Calculated properties

When fluorite-type cobalt disilicide (space group Fm-3m, no. 225) is calculated with r²SCAN+rVV10, the lowest optical-branch frequency at the BZ center (negative for an imaginary mode) is 344.2 1/cm.